compound; space group; method; volume per atom [A^3/atom]
Ti₂CrN₃; P3̄m1, #164; PBEsol; 9